DFT results

* N impurity at the bcc Mo Σ5 (310)[001] symmetric tilt GB, interstitial, 3.19 solute atoms/nm²: DFT-r2SCAN d_min(N-Mo) 2.09 Å, Bader charge qB of the N impurity -1.49 e, increase in normal expansion over the pure, solute-free grain boundary 0.08 Å